Simulation summary

substitutional Sb solute at the (221)[1-10] Σ9 symmetric tilt grain boundary of fcc Cu, 80-site bicrystal (narrowest width 5.1 Å, GBs 12 Å apart) with one Sb per 0.39 nm² of GB, stretched normal to the GB plane at 0 K with the lateral cell vectors frozen
functional: RPBE
remark: not checked against measurements; usually a few % past an instability
ideal tensile strength (maximum normal stress): 10.1 GPa